Simulation summary

MgTiPdIn (space group No. 99) by DFT-HSE06 → c33 101.3 GPa, c44 46.35 GPa, Poisson's ratio (Hill) 0.304
RhCu3Ga3 (space group No. 176) by DFT-PBEsol → c33 265.4 GPa, c44 59.81 GPa, Poisson's ratio (Hill) 0.394, polycrystalline P-wave velocity 4.640 km s⁻¹, polycrystalline transverse sound velocity 1.937 km s⁻¹, elastic Debye temperature θD 277.7 K
YSc2Sb3 (space group No. 139) by DFT-PBEsol → c33 168.9 GPa, c44 23.05 GPa, Poisson's ratio (Hill) 0.272, polycrystalline P-wave velocity 4.524 km s⁻¹, polycrystalline transverse sound velocity 2.533 km s⁻¹, elastic Debye temperature θD 283.7 K
SnGe4S3Te2 (space group No. 160) by DFT-PBEsol → c33 53.40 GPa, c44 23.07 GPa, Poisson's ratio (Hill) 0.282, polycrystalline P-wave velocity 3.799 km s⁻¹, polycrystalline transverse sound velocity 2.091 km s⁻¹, elastic Debye temperature θD 241.5 K
La2Cu2Ga (space group No. 127) by DFT-PBEsol → c33 95.99 GPa, c44 32.52 GPa, Poisson's ratio (Hill) 0.359, polycrystalline P-wave velocity 3.595 km s⁻¹, polycrystalline transverse sound velocity 1.685 km s⁻¹, elastic Debye temperature θD 201.7 K
YScTe (space group No. 129) by DFT-PBEsol → c33 126.9 GPa, c44 42.49 GPa, Poisson's ratio (Hill) 0.287, polycrystalline P-wave velocity 4.563 km s⁻¹, polycrystalline transverse sound velocity 2.492 km s⁻¹, elastic Debye temperature θD 286.4 K
CuAg3Ge4P4S4 (space group No. 160) by DFT-PBEsol → c33 144.8 GPa, c44 28.50 GPa, ω_max(Γ) of the simulation cell 410.0 cm-1, formation energy referenced to the R3m phases of CuGePS and AgGePS 11.61 meV atom⁻¹, Poisson's ratio (Hill) 0.346, polycrystalline P-wave velocity 4.843 km s⁻¹
TiCrP (space group No. 189) by DFT-r2SCAN → c33 338.1 GPa, c44 155.2 GPa, Poisson's ratio (Hill) 0.247, polycrystalline P-wave velocity 8.273 km s⁻¹, polycrystalline transverse sound velocity 4.798 km s⁻¹, elastic Debye temperature θD 680.7 K
LaSnSbO6 (space group No. 149) by DFT-PBEsol → c33 155.9 GPa, c44 59.31 GPa, Poisson's ratio (Hill) 0.322, polycrystalline P-wave velocity 5.845 km s⁻¹, polycrystalline transverse sound velocity 2.995 km s⁻¹, elastic Debye temperature θD 412.1 K
LaAgCuGe2 (space group I-4m2) by DFT-PBEsol → c33 158.7 GPa, c44 62.72 GPa, Poisson's ratio (Hill) 0.275, polycrystalline P-wave velocity 4.610 km s⁻¹, polycrystalline transverse sound velocity 2.567 km s⁻¹, elastic Debye temperature θD 319.1 K
Zr6RuSi2 (space group No. 189) by DFT-r2SCAN → c33 138.2 GPa, c44 67.83 GPa, Poisson's ratio (Hill) 0.341, polycrystalline P-wave velocity 5.333 km s⁻¹, polycrystalline transverse sound velocity 2.621 km s⁻¹, elastic Debye temperature θD 324.4 K
Ru2CuO6 (space group No. 136) by DFT-PBEsol → c33 409.9 GPa, c44 94.19 GPa, Poisson's ratio (Hill) 0.344
Ca2Cu3AlGe4 (space group No. 115) by DFT-PBEsol → c33 167.9 GPa, c44 49.60 GPa, Poisson's ratio (Hill) 0.268
IrNiSi (space group P4/nmm) by DFT-PBEsol → c33 429.6 GPa, c44 70.14 GPa, Poisson's ratio (Hill) 0.369, polycrystalline P-wave velocity 5.362 km s⁻¹, polycrystalline transverse sound velocity 2.442 km s⁻¹, elastic Debye temperature θD 355.8 K
YZn2Al2 (space group No. 139) by DFT-PBEsol → c33 142.9 GPa, c44 65.88 GPa, Poisson's ratio (Hill) 0.242
TaV2Mn3 (space group No. 123) by DFT-PBEsol → c33 500.4 GPa, c44 84.15 GPa, Poisson's ratio (Hill) 0.306, polycrystalline P-wave velocity 6.390 km s⁻¹, polycrystalline transverse sound velocity 3.380 km s⁻¹, elastic Debye temperature θD 487.7 K
La3MnInS7 (space group No. 173) by DFT-r2SCAN (remark: not the ground state) → c33 68.54 GPa, c44 30.60 GPa, largest single-site spin moment (m_max) 4.410 μB, Poisson's ratio (Hill) 0.278, polycrystalline P-wave velocity 4.422 km s⁻¹, polycrystalline transverse sound velocity 2.454 km s⁻¹
Pb3Sn2STe4 (space group No. 160) by DFT-PBEsol → c33 67.84 GPa, c44 45.91 GPa, Poisson's ratio (Hill) 0.256, polycrystalline P-wave velocity 3.351 km s⁻¹, polycrystalline transverse sound velocity 1.921 km s⁻¹, elastic Debye temperature θD 202.6 K
Hf2CSe (space group No. 194) by DFT-PBEsol → c33 330.1 GPa, c44 148.1 GPa, Poisson's ratio (Hill) 0.211, polycrystalline P-wave velocity 5.310 km s⁻¹, polycrystalline transverse sound velocity 3.212 km s⁻¹, elastic Debye temperature θD 424.4 K
LaPt4Pd (space group No. 191) by DFT-PBEsol → c33 355.2 GPa, c44 77.93 GPa, ω_max(Γ) of the simulation cell 251.4 cm-1, Poisson's ratio (Hill) 0.316, polycrystalline P-wave velocity 4.401 km s⁻¹, polycrystalline transverse sound velocity 2.282 km s⁻¹
Sc4FeGa3 (space group No. 123) by DFT-PBEsol → c33 121.3 GPa, c44 71.67 GPa, Poisson's ratio (Hill) 0.264, polycrystalline P-wave velocity 5.576 km s⁻¹, polycrystalline transverse sound velocity 3.159 km s⁻¹, elastic Debye temperature θD 405.2 K
W2Pd (space group P4/nmm) by DFT-r2SCAN → c33 369.8 GPa, c44 21.56 GPa, Poisson's ratio (Hill) 0.420, polycrystalline P-wave velocity 4.487 km s⁻¹, polycrystalline transverse sound velocity 1.664 km s⁻¹, elastic Debye temperature θD 225.5 K
Pd2CuAl3 (space group No. 123) by DFT-PBEsol → c33 189.0 GPa, c44 90.76 GPa, Poisson's ratio (Hill) 0.342, polycrystalline P-wave velocity 5.659 km s⁻¹, polycrystalline transverse sound velocity 2.775 km s⁻¹, elastic Debye temperature θD 387.1 K
CaCd2TeO6 (space group No. 146) by DFT-PBEsol → c33 149.1 GPa, c44 56.79 GPa, ω_max(Γ) of the simulation cell 688.0 cm-1, Poisson's ratio (Hill) 0.308, polycrystalline P-wave velocity 5.649 km s⁻¹, polycrystalline transverse sound velocity 2.974 km s⁻¹